Computed values

At the ωB97M-V//ωB97X-D3(BJ) level, the gas-phase dissociation Ru(CO)3(py)⁺ → Ru(CO)3 + pyridine⁺ (py: pyridine) (remark: not checked against measurements) shows a dissociation energy at 0 K of 4.50 eV. According to ωB97M-V//ωB97X-D3(BJ), the gas-phase reaction FeH(CO)3⁻ → FeH(CO)2⁻ + CO (remark: not checked against measurements; the double hybrid and the other functionals disagree; a ground state's spin is unsure; spin-contaminated) has a dissociation energy at 0 K of 1.35 eV. At the ωB97M-V//ωB97X-D3(BJ) level, the gas-phase dissociation Ru(CO)4(NH3)⁺ → Ru(CO)3(NH3) + CO⁺ (remark: not checked against measurements) shows a dissociation energy at 0 K of 8.68 eV. According to ωB97M-V//ωB97X-D3(BJ), the gas-phase dissociation Al(acac)⁻ → Al + acac⁻ (acac: acetylacetonato) (remark: not checked against measurements) has a dissociation energy at 0 K of 3.09 eV. According to ωB97M-V//ωB97X-D3(BJ), TaCl5(PH3)⁻(g) → TaCl4(PH3)⁻(g) + Cl(g) (remark: not checked against measurements) has a dissociation energy at 0 K of 4.09 eV. At the ωB97M-V//ωB97X-D3(BJ) level, the gas-phase dissociation GaH2(NEt2)⁻ → GaH2 + NEt2⁻ (remark: not checked against measurements; the ion is at best metastable) shows a dissociation energy at 0 K of 2.64 eV. According to ωB97M-V//ωB97X-D3(BJ), the gas-phase dissociation CF3OCF=CF2⁻ → CF3OCCF2 + F⁻ (parent molecule: perfluoro(methyl vinyl ether)) (remark: not checked against measurements) has a dissociation energy at 0 K of 2.28 eV. According to ωB97M-V//ωB97X-D3(BJ), the gas-phase fragmentation pathway [LuBr]⁺ → [Br]⁺ + Lu (remark: not checked against measurements; includes a large, rough spin-orbit shift; an atom's spin-orbit lowering may be too small) has a dissociation energy at 0 K of 9.37 eV. At the ωB97M-V//ωB97X-D3(BJ) level, the gas-phase dissociation CoCl2(C2H4)⁺ → CoCl2⁺ + C2H4 (remark: not checked against measurements; a ground state's spin is unsure) shows a dissociation energy at 0 K of 1.79 eV. According to ωB97M-V//ωB97X-D3(BJ), the gas-phase dissociation Fe(acac)2⁺ → Fe(acac) + acac⁺ (rearranged) (acac: acetylacetonato) (remark: not checked against measurements; a ground state's spin is unsure) has a dissociation energy at 0 K of 6.34 eV. According to ωB97M-V//ωB97X-D3(BJ), the gas-phase dissociation MoCl(NCMe)⁺ → Mo(NCMe) + Cl⁺ (NCMe: acetonitrile) (remark: not checked against measurements) has a dissociation energy at 0 K of 10.90 eV. At the ωB97M-V//ωB97X-D3(BJ) level, the fragmentation pathway [NbOBr3]⁺ → NbBr3 + [O]⁺ (gas phase) (remark: not checked against measurements) shows a dissociation energy at 0 K of 10.37 eV.